First-principles data

Compound; Space group; System; Method; Remark; Result
Pb4O7Br; P1; middle pair; HSE06 hybrid DFT; -; calculated occupied-unoccupied gap 0.000 eV
ullmannite-type IrBiTe(001); -; t_film = 6.5 Å; HSE12; doubtful: it includes the strain energy of another functional's geometry; specific surface energy 0.89 J m-2
SnGe13; P1; neutral Ge vacancy (site 2 of 13), 28-atom supercell; r2SCAN+rVV10; -; DOS within ~0.4 eV of EF 0.186 states/eV per atom
Zr2TiC2; C2/m; neutral Zr vacancy (5-fold site), 30-atom cell, from the pure elements; GGA-PBEsol; -; formation energy 7.34 eV
Ta3Ru3GeSi2; P-62m; -; GGA-PBEsol; -; bulk modulus B0 255 GPa
MgZnGaAl2; I4mm; Li incorporated on the Mg sublattice, 1 in every 5 substituted; r2SCAN+SOC; -; DOS within ~0.4 eV of EF 0.206 states/eV per atom
HgSbAs; P3m1; Ga incorporated on the Sb sublattice, 1 in every 9 substituted; r2SCAN meta-GGA; -; substitutional energy -0.34 eV
InGaCrAlO6; R3; -; DFT-LDA; -; "local orbital moment on the most magnetic species -0.035 Bohr magnetons; ν_VRH 0.293; polycrystalline P-wave velocity 7.734 km/s; transverse elastic wave velocity in the polycrystal 4.182 km/s; elastic Debye temperature θD 652.0 K"
TaAsSe; Immm; -; vdW-DF-cx; -; atomic volume 19.0 Å³ per atom
Pb4Cd3S5Te2; P1; neutral S vacancy (site 4 of 5), 28-atom supercell, elemental reference states; r2SCAN meta-GGA; -; formation energy 2.29 eV
PtNi3(10-10); R-3m; t_film = 5.3 Å; HISS; -; net magnetization 0.80 μB per atom
CaMnF6; Fm-3m; -; r2SCAN meta-GGA; doubtful; hole conductivity effective mass (directional harmonic mean) 5.508 mₑ
Li2YLuS4; I-4m2; -; GGA-PBEsol; -; atomic volume 19.3 Å³ per atom
InGaBi2; -; slab cut parallel to the (110) plane, slab thickness of about 13 Å, surface indexed in the ordered cell; GGA-PBEsol; -; "lattice parameter along the a axis 4.374 Å; length of lattice vector b 11.69 Å; average nearest-neighbor distance 2.849 Å; separation of the outermost nuclei along the surface normal 10.86 Å"
Ba3Zn2Sn2; C2/m; Sr incorporated on the Ba sublattice (8-fold site), 1 in every 12 substituted; SevenNet-0 (machine-learned potential); -; substitutional energy 0.10 eV
Cs5AuBr4(100); I4/mmm; t_film = 10.2 Å; r2SCAN+SOC; doubtful: it includes the strain energy of another functional's geometry; specific surface energy 0.19 J m-2
YMnFeGe2; I-4m2; (100) surface, 7.8 Å film; r2SCAN meta-GGA; -; net magnetization 1.18 μB per atom
orthorhombic dicadmium stannate(110); -; t_film = 9.7 Å; DFT-LDA; -; CBM depth below vacuum 5.43 eV
PtSSe; P3m1; neutral antisite S on the Se sublattice (site 1 of 3), 36-atom supercell; rev-vdW-DF2; -; DOS within ~0.4 eV of EF 0.214 states/eV per atom
Ti6InBi; Amm2; -; r2SCAN meta-GGA; -; "lattice parameter along the a axis 4.791 Å; length of lattice vector b 6.031 Å; cell length c 10.11 Å"
Ba4PbAt4; C2/m; (110) surface, 9.6 Å film; r2SCAN meta-GGA; -; specific surface energy 0.38 J m-2
MnAlF5; Cmcm; Ge incorporated on the Al sublattice, 1 in every 6 substituted; optPBE-vdW; doubtful: it includes the strain energy of another functional's geometry; substitutional energy 6.78 eV
CaTi2Ir2(100); I4/mmm; t_film = 6.3 Å; HSE06 hybrid DFT; -; workfunction 3.76 eV
open-framework elemental silicon (Si24); -; substitutional Ag (site 1 of 3), Ag doping level: 2.78%; r2SCAN meta-GGA; -; "lattice parameter along the a axis 3.803 Å; length of lattice vector b 10.76 Å; cell length c 12.77 Å; average nearest-neighbor distance at the 4-coordinate dopant site 2.488 Å; change in average atomic volume 0.469 %"